formula; symmetry; case; method; remark; result
MoCo3; Pm-3m; -; SevenNet-0 (machine-learned potential); without LO-TO splitting; highest zone-center phonon frequency 226 cm-1
K₂CuBiBr₆; Fm-3m; at 4 GPa; PBE; without LO-TO splitting; highest zone-center phonon frequency 213 cm-1
rutile TiO2; P42/mnm; +0.75% biaxial strain in the (001) plane; PBE; -; "energy relative to the unstrained cell 0.961 meV/atom; mean in-plane stress, positive in tension 2.442 GPa"
ScSnSe₂I; I-4m2; -; PBE; -; volume 34 Å³/atom
TiTaAl₂; C2/m; -; r2SCAN; -; formation energy -0.4 eV/atom
CuPt-type InGaP₂; -; -; RPBE+D3; -; lowest optical phonon at the zone centre (negative if imaginary) 60.99 cm⁻¹
BaLaAg₁₀; Pmmm; -; r2SCAN; doubtful: it includes the strain energy of another functional's geometry; formation energy -0.1 eV/atom
sulfur; P3₂21; -; r²SCAN+D4; -; hole mass (harmonic mean over directions) 1.468 m_e